Relaxed structures from a DFT study of interstitial O near the interface of amorphous HfO2 on amorphous InGaZnO4

They can include metastable forms and reference structures, such as a clean host or a free molecule. Learned potentials proposed many of the starting structures, and made any amorphous part.

A periodic cell (Ga20Hf40In20O161Zn20), relaxed in r2SCAN:
261
Lattice="11 0 0 0 11 0 0 0 26.3517" pbc="T T T"
O 7.871 1.044 0.054
O 6.049 8.405 0.114
In 1.711 9.323 0.248
O 4.369 5.72 0.441
O 5.166 0.095 0.468
Ga 0.867 4.356 0.72
O 3.427 8.275 0.677
In 9.513 2.184 0.889
O 10.371 5.616 0.899
Zn 5.213 2.036 0.992
O 0.195 7.979 1.129
O 7.617 9.793 1.54
Zn 6.967 7.524 1.622
O 7.171 5.45 1.697
In 4.819 9.584 1.83
In 1.862 1.062 1.906
In 9.676 9.562 1.88
O 0.715 10.318 1.851
O 0.747 2.868 1.992
O 1.831 5.386 1.994
Zn 7.248 0.616 2.056
O 3.642 2.167 2.195
Ga 8.983 5.54 2.248
In 3.63 6.608 2.222
O 6.626 2.453 2.311
O 8.777 7.478 2.332
Ga 0.637 6.785 2.484
O 9.216 3.69 2.643
O 9.232 0.898 2.663
O 5.339 7.77 2.797
O 3.174 10.467 2.831
Zn 2.925 3.786 2.899
Zn 6.165 4.221 2.892
O 1.965 7.851 3.141
O 5.824 10.901 3.394
O 4.482 4.885 3.453
Ga 1.575 9.643 3.571
Zn 4.2 0.96 3.719
O 10.448 5.952 3.66
Zn 8.132 2.462 3.823
In 0.078 3.861 3.801
O 10.321 9.318 3.946
O 1.202 0.668 4.094
O 7.636 6.013 4.544
In 10.18 0.41 4.612
O 1.97 4 4.597
In 9.114 7.617 4.566
In 5.777 7.208 4.771
Ga 6.825 10.41 4.831
O 3.647 6.81 4.936
O 7.277 8.685 4.923
O 6.748 3.268 4.994
O 8.161 0.695 5.24
O 10.178 2.67 5.221
O 3.726 1.771 5.401
O 2.029 9.484 5.417
In 3.615 4.795 5.565
Ga 7.231 4.803 5.871
In 2.001 0.664 6.092
Zn 5.434 2.163 6.059
Ga 2.931 8.033 6.053
O 5.964 0.099 6.328
O 5.579 5.553 6.293
O 9.889 7.539 6.531
O 10.96 10.774 6.519
O 4.685 8.5 6.645
Zn 0.351 8.825 6.814
Ga 10.595 3.132 6.964
Ga 7.744 0.996 7.091
O 8.325 4.825 7.339
O 1.817 7.492 7.398
O 10.986 4.836 7.5
Ga 4.861 10.143 7.455
O 0.986 1.986 7.61
O 3.247 4.616 7.626
O 6.462 2.258 7.703
Ga 9.612 6.176 7.714
Zn 5.28 6.918 7.661
O 3.134 10.758 7.704
O 9.192 2.179 7.78
O 7.091 7.666 7.814
Zn 1.652 5.679 8.113
O 8.479 10.635 8.093
In 10.415 0.448 8.46
In 7.808 3.475 8.932
O 7.865 6.953 8.904
O 0.588 9.57 8.867
O 5.737 10.41 9.031
Zn 2.021 2.293 9.165
In 7.582 9.206 9.227
Ga 2.379 10.004 9.239
Ga 4.17 4.543 9.308
O 4.631 6.447 9.341
Zn 5.517 1.401 9.418
O 10.46 6.674 9.396
O 3.936 2.676 9.532
O 3.645 8.89 9.962
O 6.108 4.433 10.059
Ga 10.932 8.373 10.129
O 2.466 5.425 10.158
O 2.16 0.463 10.293
O 7.204 1.942 10.274
O 10.117 0.964 10.442
O 9.091 3.981 10.549
In 6.398 6.505 10.633
Ga 3.19 7.161 10.61
O 9.279 9.062 10.617
Ga 9.728 5.69 10.793
O 6.473 8.668 10.945
O 1.379 2.765 10.959
Ga 4.948 9.825 11.034
O 1.442 7.938 11.128
O 5.085 0.656 11.281
In 8.328 0.613 11.357
Zn 0.669 0.584 11.577
In 3.408 1.809 11.564
Zn 6.742 3.274 11.721
Ga 1.765 4.401 11.674
O 8.272 6.412 11.652
O 0.059 5.185 11.945
O 4.58 6.735 11.933
O 3.561 3.888 12.134
In 9.884 3.198 12.407
In 8.652 8.435 12.58
O 0.249 9.915 12.561
O 4.288 9.414 12.738
O 7.957 2.14 12.881
Ga 4.493 5.2 12.918
Ga 1.086 8.313 12.999
O 7.998 10.463 13.006
O 6.225 4.511 13.147
O 10.818 1.55 13.2
O 2.668 0.978 13.322
O 10.431 7.454 13.389
O 2.053 6.663 13.467
Zn 5.54 8.229 13.467
O 1.266 3.9 13.613
Zn 7.817 5.76 13.709
O 7.24 7.593 13.806
O 9.44 4.554 13.983
Zn 10.337 10.719 13.984
Hf 0.265 5.682 14.144
Zn 3.344 10.292 14.142
Hf 1.472 2.102 14.469
Hf 7.439 0.939 14.614
O 4.29 5.482 14.745
O 1.89 8.845 14.729
O 5.677 2.233 15.061
Hf 3.02 7.106 15.281
O 4.734 8.199 15.3
Hf 5.715 4.208 15.406
O 9 10.866 15.367
O 0.697 0.295 15.519
O 8.449 2.333 15.718
O 7.387 5.18 15.657
O 6.119 10.81 15.725
O 2.911 2.594 15.853
O 0.121 2.776 15.929
O 1.676 5.627 15.85
O 10.223 5.991 15.914
O 3.387 10.707 16.05
Hf 9.216 4.242 16.197
Hf 4.545 1.246 16.524
Hf 10.022 1.145 16.575
Hf 1.329 9.717 16.716
Hf 5.852 9.022 16.771
O 7.531 8.038 16.918
O 2.419 7.844 17.135
O 10.821 8.246 17.126
O 5.421 4.261 17.338
Hf 1.784 3.342 17.481
Hf 0.611 6.396 17.454
O 10.9 4.32 17.659
O 10.494 10.59 17.819
O 5.098 7.385 17.898
O 5.864 1.453 18.039
O 8.323 4.604 17.959
Hf 9.053 8.742 18.134
Hf 6.757 6.09 18.157
O 9.347 1.971 18.297
O 3.486 2.271 18.268
O 2.271 10.258 18.343
O 5.118 9.9 18.523
O 1.042 1.963 18.648
O 2.124 5.133 18.564
O 7.972 10.39 18.552
Hf 3.556 8.485 19.013
Hf 5.227 3.2 19.158
O 8.125 7.175 19.198
Hf 9.832 3.772 19.309
O 10.593 6.117 19.319
Hf 9.676 0.408 19.642
Hf 6.317 0.234 19.748
Hf 2.567 0.833 19.682
O 5.85 5.278 19.703
O 1.67 7.763 19.683
O 9.986 8.928 19.972
O 6.853 2.491 20.164
O 4.567 1.26 20.373
Hf 1.39 5.757 20.38
O 8.638 4.771 20.545
O 0.521 0.158 20.608
O 3.002 9.912 20.612
O 0.431 4.023 20.724
O 4.27 7.579 20.654
O 9.696 2.191 20.764
O 4.17 3.818 20.792
O 8.113 0.155 20.918
Hf 9.262 6.685 20.917
Hf 0.8 9.113 21.038
O 2.272 1.988 21.38
O 5.985 9.913 21.444
Hf 4.674 5.708 21.596
Hf 7.532 3.534 21.739
O 0.166 7.018 21.751
Hf 0.384 2.229 21.875
O 7.904 7.82 21.858
O 2.551 5.926 21.993
Hf 4.122 2.324 22.325
O 6.514 5.196 22.29
Hf 4.184 9.216 22.258
Hf 7.901 9.771 22.395
O 2.081 8.681 22.604
O 10.071 9.547 22.571
O 4.025 0.214 22.84
O 6.154 2.409 22.871
O 8.961 5.646 22.865
O 5.089 7.377 23.092
O 4.149 4.28 23.215
O 8.698 2.9 23.268
O 0.606 0.81 23.453
O 0.396 3.394 23.519
Hf 1.529 6.958 23.458
Hf 7.245 6.72 23.563
O 8.506 0.113 24.008
O 7.251 8.756 24.117
O 3.248 2.111 24.294
Hf 9.683 4.421 24.353
Hf 10.389 10.419 24.376
O 3.957 9.258 24.511
O 6.108 0.301 24.569
Hf 7.294 1.991 24.584
O 0.092 6.02 24.609
O 2.951 6.334 24.703
Hf 4.109 0.233 24.871
O 5.889 5.834 24.892
O 0.605 8.629 24.889
Hf 1.191 2.067 25.005
Hf 3.998 4.352 25.183
O 8.483 6.338 25.266
Hf 4.577 7.415 25.329
O 8.236 3.596 25.631
O 5.562 3.061 25.718
Hf 7.261 10.019 25.79
O 10.774 0.821 25.917
O 10.74 3.357 25.928
Hf 10.146 7.276 25.872
O 9.289 9.251 25.908
O 2.256 3.69 26.016
O 2.363 0.384 26.115
Zn 6.86 4.839 26.252

A periodic cell (Ga20Hf40In20O161Zn20, charge +1, net moment 1 μB), relaxed in r2SCAN:
261
Lattice="11 0 0 0 11 0 0 0 26.3517" pbc="T T T"
O 7.862 1.048 0.079
O 6.036 8.416 0.111
In 1.704 9.328 0.242
O 4.367 5.716 0.423
O 5.177 0.108 0.471
Ga 0.864 4.353 0.713
O 3.421 8.281 0.66
In 9.533 2.172 0.881
O 10.368 5.599 0.854
Zn 5.204 2.054 0.982
O 0.181 7.976 1.138
Zn 6.899 7.414 1.542
O 7.605 9.817 1.548
O 7.15 5.39 1.649
In 4.848 9.572 1.81
In 9.686 9.584 1.844
In 1.873 1.062 1.905
O 0.746 10.3 1.887
Zn 7.237 0.629 2.045
O 0.738 2.857 1.984
O 1.807 5.386 2.012
O 3.642 2.185 2.198
Ga 8.975 5.5 2.159
In 3.605 6.606 2.165
O 8.717 7.444 2.212
O 6.598 2.436 2.35
Ga 0.636 6.811 2.508
O 9.211 3.675 2.612
O 9.22 0.898 2.671
O 5.315 7.739 2.775
O 3.235 10.477 2.841
Zn 2.936 3.799 2.92
Zn 6.18 4.226 2.925
O 1.984 7.861 3.144
O 5.868 10.895 3.396
O 4.495 4.906 3.493
O 10.4 5.967 3.622
Ga 1.685 9.656 3.596
Zn 4.255 0.986 3.701
Zn 8.164 2.45 3.841
In 0.068 3.874 3.774
O 10.173 9.292 3.935
O 1.224 0.617 4.101
In 8.959 7.603 4.39
O 7.548 5.934 4.468
In 10.184 0.368 4.607
O 1.949 3.983 4.599
In 5.675 7.124 4.744
Ga 6.819 10.362 4.856
O 6.78 3.214 5.036
O 3.579 6.781 5.013
O 7.168 8.606 4.978
O 10.158 2.66 5.177
O 8.17 0.622 5.28
O 3.737 1.797 5.379
O 2.044 9.46 5.472
In 3.59 4.76 5.603
Ga 7.215 4.784 5.873
In 2.028 0.704 6.108
Zn 5.441 2.124 6.072
Ga 2.925 7.997 6.17
O 5.948 0.056 6.343
O 5.585 5.548 6.33
O 9.594 7.239 6.411
O 10.994 10.916 6.533
O 4.69 8.425 6.77
Ga 10.619 3.07 6.921
Zn 0.421 8.988 6.885
Ga 7.753 0.982 7.107
O 9.521 8.529 7.155
O 0.019 4.779 7.45
O 8.247 4.802 7.399
O 1.687 7.464 7.411
Ga 4.859 10.107 7.489
O 1.023 2.02 7.63
O 3.216 4.524 7.639
O 6.434 2.208 7.731
Ga 9.631 5.98 7.737
Zn 5.534 6.914 7.736
O 3.15 10.77 7.726
O 9.187 2.201 7.766
Zn 1.674 5.641 8.138
O 8.432 10.763 8.295
In 10.421 0.495 8.509
O 7.223 7.137 8.657
O 0.625 9.644 8.907
In 7.761 3.443 8.957
In 7.706 9.055 9.115
O 5.76 10.355 9.058
Zn 2.025 2.346 9.193
Ga 4.173 4.537 9.311
O 4.513 6.443 9.301
Ga 2.407 10.059 9.294
Zn 5.502 1.37 9.407
O 10.261 6.651 9.364
O 3.952 2.663 9.56
O 6.078 4.464 10.045
Ga 10.92 8.348 10.044
O 3.637 8.905 10.002
O 2.393 5.407 10.141
O 2.175 0.512 10.33
O 7.134 1.951 10.307
O 10.101 1.025 10.482
O 9.019 3.97 10.578
In 6.345 6.567 10.566
Ga 3.15 7.148 10.563
O 9.301 9.029 10.586
Ga 9.644 5.681 10.832
O 1.363 2.779 10.979
O 6.562 8.72 11.009
Ga 5.027 9.808 10.963
O 1.393 7.896 11.07
O 5.079 0.644 11.272
In 8.287 0.592 11.317
Zn 0.666 0.612 11.594
In 3.411 1.844 11.588
O 8.19 6.423 11.641
Zn 6.747 3.319 11.738
Ga 1.729 4.421 11.688
O 0.006 5.186 11.936
O 4.553 6.799 11.925
O 3.55 3.936 12.11
In 9.857 3.178 12.416
In 8.594 8.438 12.537
O 0.271 9.937 12.553
O 4.38 9.54 12.737
O 7.935 2.133 12.872
Ga 4.484 5.245 12.899
Ga 1.043 8.312 12.96
O 8.06 10.477 13.004
O 10.811 1.556 13.225
O 6.203 4.537 13.152
O 2.686 1.007 13.337
O 2.017 6.68 13.435
O 10.39 7.464 13.36
Zn 5.544 8.255 13.437
O 1.245 3.921 13.606
Zn 7.785 5.781 13.725
O 7.226 7.616 13.837
O 9.405 4.562 13.978
Zn 10.294 10.711 13.957
Hf 0.223 5.699 14.132
Zn 3.309 10.3 14.143
Hf 1.459 2.12 14.472
Hf 7.438 0.955 14.612
O 4.26 5.503 14.726
O 1.885 8.863 14.696
O 5.67 2.247 15.054
O 4.716 8.22 15.242
Hf 2.992 7.12 15.255
Hf 5.678 4.222 15.398
O 8.989 10.872 15.375
O 0.693 0.306 15.517
O 8.446 2.344 15.708
O 7.352 5.194 15.671
O 6.108 10.824 15.712
O 1.644 5.656 15.823
O 2.906 2.612 15.852
O 0.12 2.786 15.932
O 10.19 6.006 15.904
O 3.385 10.708 16.055
Hf 9.193 4.252 16.194
Hf 4.537 1.257 16.516
Hf 10.019 1.151 16.567
Hf 5.831 9.034 16.741
Hf 1.318 9.73 16.709
O 7.514 8.064 16.911
O 2.406 7.86 17.113
O 10.807 8.261 17.114
O 5.389 4.264 17.329
Hf 0.593 6.409 17.436
Hf 1.772 3.349 17.479
O 10.886 4.337 17.644
O 10.486 10.602 17.823
O 5.071 7.393 17.853
O 5.855 1.461 18.033
O 8.305 4.614 17.957
Hf 6.748 6.1 18.131
Hf 9.041 8.761 18.124
O 9.34 1.99 18.286
O 3.473 2.272 18.265
O 2.257 10.267 18.34
O 2.112 5.146 18.545
O 5.117 9.903 18.509
O 7.971 10.412 18.559
O 1.029 1.98 18.66
Hf 3.546 8.496 18.992
Hf 5.217 3.21 19.146
O 8.111 7.185 19.178
Hf 9.827 3.791 19.3
O 10.586 6.123 19.31
Hf 9.662 0.434 19.634
Hf 6.31 0.243 19.74
Hf 2.556 0.844 19.676
O 5.836 5.295 19.682
O 1.664 7.772 19.669
O 9.974 8.906 19.972
O 6.842 2.504 20.16
O 4.559 1.268 20.371
Hf 1.384 5.765 20.364
O 8.632 4.792 20.535
O 0.501 0.165 20.607
O 4.268 7.593 20.634
O 2.991 9.92 20.604
O 0.428 4.034 20.72
O 9.683 2.214 20.755
O 4.158 3.829 20.777
O 8.105 0.17 20.923
Hf 9.255 6.71 20.895
Hf 0.795 9.119 21.02
O 2.264 1.991 21.383
O 5.976 9.922 21.438
Hf 4.672 5.72 21.57
Hf 7.537 3.546 21.724
O 0.161 7.026 21.741
Hf 0.373 2.242 21.867
O 7.89 7.83 21.85
O 2.549 5.94 21.977
Hf 4.174 9.228 22.24
Hf 4.118 2.334 22.309
O 6.507 5.205 22.274
Hf 7.89 9.778 22.388
O 2.067 8.694 22.598
O 10.05 9.553 22.575
O 4.019 0.227 22.836
O 6.159 2.422 22.875
O 8.953 5.648 22.859
O 5.074 7.39 23.079
O 8.713 2.897 23.245
O 4.142 4.286 23.196
Hf 1.519 6.964 23.435
O 0.593 0.818 23.456
O 0.405 3.403 23.515
Hf 7.245 6.721 23.549
O 8.498 0.128 24.024
O 7.246 8.763 24.117
O 3.249 2.126 24.296
Hf 9.689 4.424 24.335
Hf 10.39 10.419 24.369
O 3.952 9.27 24.502
O 6.106 0.308 24.566
Hf 7.31 1.985 24.552
O 0.085 6.033 24.594
O 2.942 6.337 24.693
Hf 4.108 0.244 24.862
O 5.88 5.845 24.873
O 0.593 8.641 24.893
Hf 1.191 2.068 25
Hf 3.98 4.351 25.157
O 8.472 6.353 25.259
Hf 4.564 7.421 25.29
O 8.239 3.586 25.603
O 5.556 3.076 25.718
Hf 7.254 10.026 25.778
O 10.783 0.807 25.934
O 10.741 3.347 25.916
Hf 10.135 7.277 25.866
O 9.282 9.266 25.923
O 2.251 3.696 26.015
O 2.369 0.39 26.121
Zn 6.818 4.782 26.206

A periodic cell (Ga20Hf40In20O161Zn20, charge +2), relaxed in r2SCAN:
261
Lattice="11 0 0 0 11 0 0 0 26.3517" pbc="T T T"
O 7.858 1.034 0.086
O 6.041 8.408 0.108
In 1.713 9.319 0.236
O 4.382 5.716 0.424
O 5.18 0.104 0.465
Ga 0.879 4.351 0.711
O 3.429 8.271 0.664
O 10.377 5.591 0.848
In 9.528 2.176 0.876
Zn 5.213 2.053 0.98
O 0.189 7.975 1.133
Zn 6.91 7.413 1.542
O 7.603 9.809 1.554
O 7.156 5.377 1.658
In 4.851 9.567 1.807
In 9.7 9.601 1.83
In 1.885 1.06 1.9
O 0.764 10.299 1.881
Zn 7.242 0.623 2.038
O 0.769 2.866 1.991
O 1.825 5.394 1.999
O 3.656 2.177 2.193
Ga 8.987 5.486 2.15
In 3.623 6.601 2.19
O 8.73 7.435 2.185
O 6.625 2.43 2.338
Ga 0.649 6.81 2.497
O 9.234 0.873 2.65
O 9.222 3.661 2.612
O 5.335 7.739 2.776
O 3.246 10.473 2.848
Zn 2.932 3.787 2.914
Zn 6.2 4.214 2.954
O 1.99 7.86 3.146
O 5.88 10.903 3.382
O 4.499 4.884 3.482
O 10.406 5.963 3.605
Ga 1.687 9.655 3.59
Zn 4.262 0.984 3.699
In 0.077 3.872 3.777
Zn 8.184 2.443 3.861
O 10.194 9.287 3.918
O 1.231 0.614 4.101
In 8.977 7.601 4.359
O 7.562 5.942 4.468
In 10.19 0.36 4.598
O 1.956 3.992 4.598
In 5.703 7.148 4.755
Ga 6.832 10.371 4.846
O 6.773 3.236 5.017
O 3.607 6.786 4.977
O 7.204 8.62 4.967
O 10.156 2.658 5.175
O 8.173 0.646 5.258
O 3.746 1.805 5.37
O 2.054 9.456 5.472
In 3.607 4.767 5.589
Ga 7.221 4.794 5.874
In 2.041 0.719 6.103
Zn 5.443 2.134 6.073
Ga 2.953 7.988 6.148
O 5.952 0.061 6.328
O 5.597 5.567 6.329
O 9.627 7.193 6.376
O 0.002 10.904 6.524
O 4.711 8.429 6.751
Zn 0.488 8.998 6.846
Ga 10.614 3.061 6.924
O 9.613 8.485 7.048
Ga 7.748 0.975 7.099
O 8.243 4.806 7.407
O 1.707 7.452 7.38
O 0.018 4.765 7.467
Ga 4.865 10.111 7.481
O 1.021 2.01 7.618
O 3.228 4.537 7.623
O 6.436 2.206 7.728
Zn 5.55 6.924 7.744
O 3.152 10.766 7.717
O 9.184 2.186 7.767
Ga 9.634 5.967 7.751
Zn 1.68 5.637 8.128
O 8.448 10.698 8.209
In 10.41 0.471 8.502
O 7.231 7.179 8.67
O 0.622 9.626 8.887
In 7.763 3.436 8.962
O 5.758 10.362 9.054
Zn 2.007 2.347 9.192
In 7.641 9.106 9.186
Ga 4.171 4.543 9.303
O 4.515 6.449 9.299
Ga 2.4 10.064 9.288
Zn 5.491 1.378 9.417
O 10.247 6.665 9.365
O 3.936 2.675 9.551
O 6.078 4.465 10.045
O 3.628 8.913 10.003
O 2.387 5.417 10.131
Ga 10.905 8.36 10.052
O 2.152 0.518 10.316
O 7.137 1.944 10.307
O 10.093 1.008 10.467
O 9.007 3.981 10.59
In 6.339 6.569 10.569
Ga 3.144 7.154 10.562
O 9.285 9.043 10.599
Ga 9.628 5.696 10.837
O 1.346 2.79 10.974
O 6.522 8.731 11.049
Ga 4.984 9.823 11.005
O 1.381 7.904 11.073
In 8.296 0.615 11.35
O 5.048 0.658 11.258
Zn 0.654 0.615 11.595
In 3.39 1.855 11.583
Zn 6.746 3.33 11.736
Ga 1.715 4.434 11.678
O 8.178 6.44 11.652
O 10.996 5.205 11.938
O 4.547 6.794 11.925
O 3.529 3.943 12.113
In 9.856 3.201 12.432
In 8.59 8.449 12.558
O 0.261 9.942 12.56
O 4.342 9.521 12.76
O 7.928 2.151 12.883
Ga 4.473 5.243 12.902
Ga 1.038 8.318 12.963
O 8.041 10.486 13.02
O 10.791 1.558 13.22
O 6.196 4.544 13.159
O 2.66 1.011 13.33
O 2.009 6.686 13.441
O 10.382 7.475 13.372
Zn 5.529 8.249 13.429
O 1.219 3.925 13.604
Zn 7.772 5.795 13.737
O 7.215 7.631 13.859
O 9.39 4.579 13.989
Zn 10.293 10.713 13.972
Hf 0.216 5.71 14.138
Zn 3.284 10.309 14.143
Hf 1.442 2.126 14.468
Hf 7.429 0.963 14.619
O 4.249 5.501 14.729
O 1.871 8.863 14.71
O 5.66 2.252 15.054
Hf 2.986 7.121 15.258
O 4.722 8.207 15.253
Hf 5.674 4.227 15.398
O 8.979 10.877 15.384
O 0.683 0.311 15.52
O 8.435 2.351 15.72
O 7.343 5.208 15.692
O 6.097 10.831 15.721
O 2.893 2.612 15.848
O 1.64 5.656 15.828
O 0.106 2.792 15.933
O 10.187 6.013 15.915
O 3.373 10.71 16.054
Hf 9.19 4.257 16.198
Hf 4.52 1.26 16.506
Hf 10.011 1.155 16.573
Hf 5.834 9.037 16.739
Hf 1.311 9.732 16.709
O 7.51 8.056 16.922
O 2.402 7.86 17.119
O 10.804 8.263 17.122
O 5.381 4.262 17.331
Hf 0.592 6.412 17.443
Hf 1.768 3.356 17.475
O 10.883 4.338 17.648
O 10.481 10.604 17.83
O 5.063 7.398 17.852
O 5.837 1.45 18.038
O 8.305 4.615 17.967
Hf 6.765 6.1 18.121
Hf 9.042 8.762 18.131
O 9.339 1.992 18.297
O 3.47 2.271 18.262
O 2.258 10.266 18.342
O 2.112 5.146 18.548
O 5.121 9.896 18.516
O 7.965 10.414 18.565
O 1.029 1.985 18.66
Hf 3.534 8.497 18.992
Hf 5.214 3.215 19.143
O 8.116 7.182 19.181
Hf 9.83 3.792 19.308
O 10.587 6.118 19.317
Hf 9.658 0.435 19.64
Hf 6.31 0.238 19.748
Hf 2.549 0.844 19.675
O 5.84 5.298 19.679
O 1.659 7.77 19.673
O 9.971 8.906 19.978
O 6.837 2.497 20.155
O 4.553 1.262 20.371
Hf 1.387 5.761 20.368
O 8.633 4.79 20.545
O 0.499 0.167 20.61
O 4.269 7.594 20.635
O 2.985 9.917 20.607
O 0.43 4.029 20.725
O 9.675 2.215 20.767
O 4.157 3.829 20.772
O 8.101 0.169 20.93
Hf 9.258 6.709 20.899
Hf 0.794 9.117 21.024
O 2.264 1.989 21.385
O 5.972 9.918 21.442
Hf 4.677 5.717 21.564
Hf 7.54 3.531 21.72
O 0.163 7.024 21.746
Hf 0.373 2.238 21.87
O 7.885 7.825 21.853
O 2.554 5.939 21.979
Hf 4.17 9.218 22.237
Hf 4.117 2.33 22.303
O 6.51 5.194 22.278
Hf 7.896 9.774 22.394
O 2.067 8.69 22.602
O 10.046 9.552 22.579
O 4.023 0.223 22.829
O 6.16 2.413 22.874
O 8.959 5.652 22.867
O 5.075 7.377 23.083
O 4.144 4.281 23.189
O 8.707 2.899 23.255
Hf 1.519 6.959 23.437
O 0.597 0.812 23.459
O 0.403 3.397 23.519
Hf 7.25 6.716 23.547
O 8.498 0.123 24.031
O 7.249 8.755 24.119
O 3.257 2.12 24.292
Hf 9.693 4.418 24.343
Hf 10.394 10.416 24.373
O 3.95 9.265 24.501
O 6.107 0.301 24.563
Hf 7.305 1.983 24.554
O 0.083 6.031 24.597
O 2.943 6.328 24.699
Hf 4.109 0.239 24.86
O 5.87 5.83 24.873
O 0.591 8.637 24.893
Hf 1.193 2.062 25.002
Hf 3.984 4.345 25.146
O 8.464 6.343 25.267
Hf 4.56 7.42 25.292
O 8.247 3.573 25.622
O 5.566 3.074 25.715
Hf 7.254 10.018 25.775
O 10.781 0.805 25.938
O 10.751 3.343 25.921
Hf 10.133 7.272 25.871
O 9.282 9.265 25.93
O 2.262 3.689 26.011
O 2.372 0.385 26.116
Zn 6.822 4.778 26.212
